DFT results

crystal  symmetry  theory  calculated band gap [eV]
orthorhombic ZrNi<sub>3</sub>Si<sub>8</sub>  C222, #21  DFT (LDA)  0.00